Calculated properties

| formula | system | theory | remark | Ir 4f7/2 core-level binding energy relative to EF (calibrated against one experimental peak) [eV] | Ir 4f7/2 core-level shift with respect to the substrate line [eV] | initial-state contribution to the Ir 4f7/2 core-level shift relative to the substrate peak [eV] | final-state component of the Ir 4f7/2 CLS (referenced to the substrate line) [eV] |
|---|---|---|---|---|---|---|---|
| clean Ir(111) surface | surface Ir atom (bonded to 9 Ir, and to W of the adsorbate; level with the adsorbate-free surface's top heavy atom; one of 2 alike) beside reacted W(CO)6 (split into C4O4W (on Ir) and 2 × CO (on Ir)), θ = 0.98 nm⁻² | r2SCAN ΔSCF on r2SCAN+rVV10 geometries | its lab check passed, but had no case like this; other products may be lower | 60.36 | -0.45 | -0.48 | 0.03 |